Calculated properties

At the PET-OMat-S (machine-learned potential) level, a two-dimensional crystal of ordered GaSe0.5S0.5 (biaxially strained in plane by +1%) shows an energy relative to the unstrained structure of 1.674 meV/atom and an average in-plane stress (tensile positive) of 0.873 N/m. At the optB86b-vdW level, V2TiSi2C5 (R3m) shows a density of states N(E) averaged over approximately E_F ± 0.2 eV of 0.484 states/eV per atom. According to r2SCAN, AlHfCr2N4 (P2/m) has a net magnetization of 0.63 μB per atom. According to LDA, rutile SnO2 (P42/mnm) has an effective mass of electrons of 0.21 m_0. Experimentally, it has an electron mass of 0.3 m_e (density-of-states). According to PET-OMat-S (machine-learned potential), FeAl (Pm-3m) (+1.6% biaxial strain in the (001) plane) has an energy relative to the unstrained structure of 3.006 meV/atom and a mean in-plane stress σ_∥ (positive = tensile) of 2.471 GPa. According to PBE+D3(BJ), Ga2Li2Se3Te (P3m1) has a D_calc of 4.674 g/cm3, a mean distance to the closest neighbouring atom of 2.516 Å, a unit-cell edge length a of 3.931 Å, a unit-cell edge length c of 13.75 Å and an average nearest-neighbor distance at the 4-coordinate Li site of 2.547 Å. According to PBE+U, Co3CaK4F12 (P-1) has a net magnetization of 0.45 μB per atom. At the r2SCAN+rVV10 level, ordered Sn0.5Ge0.5S (Pmn21) shows an effective mass of electrons of 0.25 m_0. According to PBEsol, SnPbCs2Br6 (Fm-3m) (+1.6% [001] uniaxial strain) has a volume of 39.8 Å³ per atom. According to SevenNet-0 (machine-learned potential), HfFe2V (Fm-3m) (remark: without LO-TO splitting) has an ω_max(Γ) of 174 1/cm. At the SevenNet-l3i5+D3(BJ) (machine-learned potential) level, ordered SnS1.75Se0.25 (Cm) (+3% biaxial strain parallel to (100)) shows a volume of 23.6 Å³ per atom. According to SevenNet-0 (machine-learned potential), Ca2TiPbO6 (P4/mmm) has an E_form of -2.26 eV/atom. According to PET-OMat-S (machine-learned potential), PdPt3Si4 (Pm) has a bulk modulus B_0 of 167 GPa. At the PET-OMAD-S (machine-learned potential) level, NbZr2HfO8 (P-4m2) (-1.5% biaxial strain parallel to (001)) shows an energy relative to the unstrained structure of 9.076 meV/atom and a mean in-plane stress σ_∥ (positive = tensile) of -8.964 GPa. According to PBEsol, Ga2InAs3 (C2221) has an energy difference ΔE with respect to the I-4m2 ordered configuration of -5.707 meV/atom. At the PBEsol level, TiMgGeO5 (Amm2) (+3% biaxial strain parallel to (100)) shows a unit-cell edge length a of 9.688 Å, a lattice parameter b of 3.788 Å, a unit-cell edge length c of 10.02 Å, a D_calc of 4.059 g/cm3, a mean distance to the closest neighbouring atom of 1.921 Å and a smallest first-neighbour distance of magnesium of 1.991 Å.